Computed values

[r2SCAN] D019 Fe3Ge [No. 194]: ρ = 8.13 g/cm3, energy above the convex hull of competing phases = 37 meV atom⁻¹, cohesive energy = 4.51 eV atom⁻¹, DOS(E_F) = 0.53 per eV per atom